RPBE on rescaled r²SCAN geometries gives C in an interstitial position (Cᵢ) in W (space group Im3̄m, cubic) (P_CH₄ = P_H₂ = 1 bar, solid solution only, compounds not considered) (remark: the same calculation in r2SCAN missed its lab check on heats of solution) a log10 of the solubility in C atoms per host atom (100 °C) of -34.1, a log10 of the solubility in C atoms per host atom (400 °C) of -16.5 and a log10 of the solubility in C atoms per host atom (800 °C) of -8.0. DFT (r2SCAN) gives the B-N pair (interstitial B and interstitial N) in Al (space group Fm-3m) (108-site supercell, 4.38 Å apart, sharing no host neighbours, B beside 6 Al, N beside 4 Al) (remark: not checked against measurements) a binding energy (positive if they attract) of -0.036 eV. r²SCAN-D4//ωB97X-D3(BJ) predicts that the gas-phase ion-pair formation e⁻ + Nb(NtBu)Br3 → Nb(NtBu)Br2⁺ + Br⁻ + e⁻ (remark: not checked against measurements) has a thermochemical threshold energy at 0 K of 8.09 eV. PBE0-D3(BJ)//ωB97X-D3(BJ) predicts that the gas-phase dissociative ionization e⁻ + TiCpBr2 → TiCpBr + Br⁺ + 2 e⁻ (remark: not checked against measurements) has a thermochemical threshold energy at 0 K of 15.49 eV. r²SCAN+rVV10//rev-vdW-DF2 predicts that the elementary step Hf(HN(CH₃)₂)(NH)* ⟶ Hf(NH)* + HN(CH₃)₂* on Hf/N-terminated HfN(100) (remark: the same calculation in rev-vdW-DF2 missed its lab check; the program warned about an electronic state) has an activation barrier from the adsorbed reactant of 0.89 eV. r²SCAN-D4//PBE0-D3(BJ) predicts that the gas-phase reaction Co(acac)(C2H4)2 + H2 → CoH(C2H4)2 + Hacac (acac: acetylacetonato) (remark: not checked against measurements; a ground state's spin is unsure) has a reaction enthalpy at 298 K of 149.9 kJ/mol. DFT (PBEsol) gives layered hexagonal (held flat) Al0.67Sc0.33N with B on 16.7% of the cation sites (clamped to the wurtzite phase's (0001) plane at +2% biaxial strain, one quasi-random Al24Sc16B8N48 cell) (remark: not checked against measurements) an energy relative to the wurtzite film of 189.7 meV per formula unit. a mean-field microkinetic model on r²SCAN+rVV10//rev-vdW-DF2 (worse than guessing on published processes) gives thermal ALD of NiSi on Ni/Si-terminated NiSi(111) from Ni(dmap)2, then SiH2I2 (doses: 10 Pa for 2 s then 100 Pa for 10 s, with 5 s purges, dmap: 1-dimethylamino-2-propoxide) (remark: this model missed its lab check; the precursor already loosens a ligand as it lands; the model has no sink for the precursor's carbon, so any that stays limits growth; some by-products' volatility is assumed; saturation is unsure, as dense layers rebuild the surface; no growth of NiSi, with solid SiO2 favoured; that may be false, as this functional puts deposition too far uphill; not yet steady) a net Ni growth per cycle (100 °C) of 0.00 atoms/nm², a net Si growth per cycle (100 °C) of 0.030 atoms/nm², a net Ni growth per cycle (300 °C) of 0.0056 atoms/nm², a net Si growth per cycle (300 °C) of 0.011 atoms/nm², a net Ni growth per cycle (400 °C) of 0.0078 atoms/nm² and a net Si growth per cycle (400 °C) of 0.015 atoms/nm². LDA on r²SCAN+rVV10 geometries predicts that (001)-oriented polar orthorhombic Hf₀.₅Zr₀.₅O₂ (space group Pca2_1) between short-circuited (110)-oriented tungsten electrodes (8 cation planes thick, ordered alloy, bcc W strained to fit the film, abrupt single-domain model, polarization counted from cubic fluorite, with 1/2 F added for each outermost cation at its top interface, at the bottom electrode) (remark: the same calculation in r2SCAN+rVV10 missed its lab check; includes any change in the interface's bonding) has a change in the electron barrier on polarization switching (pointing away from the electrode minus toward it) of -0.16 eV. optB88-vdW//PBE0-D3(BJ) gives the gas-phase reaction Al(EtCp)(CH3)2 → AlH(CH3)2 + cyclo[C(CHCH3)CHCHCHCH] (remark: the same calculation in ωB97M-V missed its lab check on main-group barriers; the saddle lies below the separated products; a bond opens before this saddle, over an unknown barrier) an activation enthalpy at 298 K (one step) of 129.0 kJ/mol. PBE0-D3(BJ) gives the gas-phase reaction SnH3(SiMe3) → SnH2 + SiHMe3 a magnitude of the transition state's imaginary frequency of 385 cm-1, a Sn-H distance in the transition state (breaking bond) of 1.868 Å, a Sn-Si distance in the transition state (breaking bond) of 2.641 Å and a Si-H distance in the transition state (forming bond) of 1.884 Å. DFT (r2SCAN) predicts that an O atom (bonded to 2 In and 1 Ga; 3.63 Å from the defect) at an O vacancy (charge 0; the missing O was bonded to 3 In; nearest metals In at 1.9 Å, In at 2.0 Å, In at 3.0 Å, Zn at 3.3 Å and In at 3.6 Å) in low-density a-InGaZnO₄ model with ρ = 4.75 g·cm⁻³ (remark: such values missed their lab check; a learned potential made the glass; the sign means little, as η is near 1) has a quadrupole coupling C_Q of ¹⁷O of 3.73 MHz and a field-gradient asymmetry η of 0.95.